Calculated properties

| compound | symmetry | system | functional | result |
|---|---|---|---|---|
| SnFePtMn | F-43m, #216 | at 4 GPa | DFT-PBEsol | net moment 1.27 μB/atom |
| MoNbSe4 | Pmma, #51 | - | r²SCAN+D3(BJ) | density 6.582 g/cm³; mean distance to the nearest neighbour 2.545 Å; lattice constant a 12.85 Å; lattice constant b 3.383 Å; lattice constant c 5.861 Å |